Simulation summary

Formula  Symmetry  System  Method  Remark  Result
MoP (molybdenum monophosphide)  #187  palladium incorporated on the phosphorus sublattice, chemical potentials bounded by the elemental phases or spontaneous vacancy formation, competing compounds not considered  PBEsol on r²SCAN geometries  not checked against measurements  solution energy of Pd under Mo-rich conditions, relative to bulk Pd 1.72 eV; solution energy of Pd under P-rich conditions, relative to bulk Pd 3.25 eV
amorphous GeO2  -  one NH3 molecule, at one cell's lowest site, centred 2.58 Å from the nearest atom of the undisturbed glass, closest contact N to Ge 2.02 Å  r²SCAN on r²SCAN+rVV10 geometries  not checked against measurements; a learned potential made the glass  E(host + dissolved gas) − E(host) − E(free gas) -1.65 eV